First-principles data

Task: estimate the SCAN result for Cu₂Al₂Se₃Te (C2, #5).
Answer: computed VBM–CBM gap 1.31 eV

Q: What does optPBE-vdW give for Zr6WPt (I4/mmm)?
A: The volume per atom is 20.9 Å^3/atom.

Q: What does DFT (PBEsol) give for CaMgAl (P-62m, #189)?
A: The electrical resistivity at 300 K is 29.2 micro-ohm cm.

Q: What does HISS give for MgSc₂In₃ (P2/m, #10)?
A: The density of electronic states g(E) within roughly 0.4 eV on either side of the Fermi level is 0.462 states/eV per atom.